Simulation summary

According to SCAN, RbKNaLiTe2 (Pmm2) (remark: doubtful: it includes the strain energy of another functional's geometry) has an energy of mixing from K2NaLiTe2 and Rb2NaLiTe2 in the P-4m2 structure of 3.514 meV/atom.
According to SCAN, Rb3KNa2Li2Te4 (Fmm2) (remark: doubtful: it includes the strain energy of another functional's geometry) has an energy of mixing from K2NaLiTe2 and Rb2NaLiTe2 in the P-4m2 structure of 2.081 meV/atom.
At the r²SCAN level, RbK3Na2Li2Te4 (Fmm2) shows an energy of mixing from K2NaLiTe2 and Rb2NaLiTe2 in the P-4m2 structure of 2.216 meV/atom.